DFT results

At the DFT (r2SCAN) level, F_i in Pb2ZrTiO6 (R3m) (remark: the guest may have taken a host atom's site) shows a distance from the F atom to its nearest neighbour, Ti (charge +1) of 2.09 Å.